PBEsol ΔSCF on r2SCAN+rVV10 geometries run on p(2×2)-O/Ir(111) (0.25 ML, fcc hollow), surface Ir atom (bonded to 9 Ir, and to Cl and Ta of the adsorbate; 1.2 Å below the adsorbate-free surface's top heavy atom) beside reacted TaCl5 (split into Cl4Ta (on Ir and O) and Cl (on Ir)), adsorption density 0.98 nm⁻² (remark: its lab check passed, but had no case like this; other products may be lower) finished: core-level Ir 4f7/2 binding energy (from the Fermi level, calibrated to one measured line) = 60.65 eV, core-level Ir 4f7/2 binding-energy shift (relative to the substrate's own line) = -0.16 eV